First-principles data

When a neutral native Y interstitial (Y_i) in Al9Y2Sr (R-3m) (48-atom cell, from the pure elements) is calculated with DFT-PBEsol, the E_form is 2.73 eV.
When a neutral Co vacancy in SrCo2GeN (Cmcm) (30-atom cell, from the pure elements) is calculated with DFT-PBEsol, the E_form is 2.01 eV.